DFT results

PBEsol+D3(BJ) gives Sb substituting for S (site 3 of 3) in Hg5ZnS3Se3 (space group P3m1) (1 in 9) a calculated electronic gap between occupied and empty levels of 0.000 eV.